First-principles data

monoclinic Sn2ZnCdK4 in C2/m, No. 12, C2/m-type order, 33% pairs of dissimilar atoms | PET-OMAD-S (machine-learned potential) | atomic volume: 35.4 A^3/atom
Hf2PdNi3Al2 in P3m1 | MACE-MPA-0 (machine-learned potential) (remark: without LO-TO splitting) | maximum zone-center phonon frequency (no LO-TO splitting): 336 cm-1
cubic Li6PO5I in F-43m, No. 216, (001)-plane biaxial strain: +1% | HSE06 hybrid DFT | effective mass of electrons: 0.51 m0
InGaAl4Sb4P2 in Cm | PET-OMAD-S (machine-learned potential) (remark: without LO-TO splitting) | maximum zone-center phonon frequency (no LO-TO splitting): 399 cm-1